First-principles data

Crystal  Space group  System  Method  Remark  Result
Ni-Cu compound NiCu  I4_1/amd  +2.25% biaxial strain parallel to (001)  MACE-MPA-0 (machine-learned potential)  -  average volume per atom 11.5 A^3/atom
η2-AlCu  -  +1.6% biaxial strain parallel to (100)  PBE  -  DOS within ~0.2 eV of E_F 0.220 states/eV per atom; energy difference ΔE with respect to the unstrained lattice 5.022 meV atom⁻¹; average in-plane stress (tensile positive) 3.243 GPa
hafnium niobium tungsten nitride (Hf3Nb2WN6)  Cmmm  -  PET-OMat-S (machine-learned potential)  -  average volume per atom 11.2 A^3/atom
Sc-Pt-Cu compound ScPtCu4  F-43m  -  PET-OMat-S (machine-learned potential)  -  formation energy per atom -0.39 eV per atom
GeHf2N4  Pm  -  PBE  -  average volume per atom 15.1 A^3/atom
tantalum tin sulfide (TaSnS4)  -  free-standing 2D crystal, uniaxial ΔL/L_0 = +0.75% along the in-plane direction orthogonal to a shortest lattice vector  PBEsol  -  work function Φ 5.54 eV
GaBi  F-43m  on the lattice of GaSb  PBE+D3(BJ)  doubtful  DOS within ~0.2 eV of E_F 0.063 states/eV per atom
fluorite-type silicon(IV) oxide  Fm-3m  pressure: 8 GPa  PET-MAD-S 1.6+D3(BJ) (machine-learned potential)  -  H − H(Pa-3) 838.2 meV atom⁻¹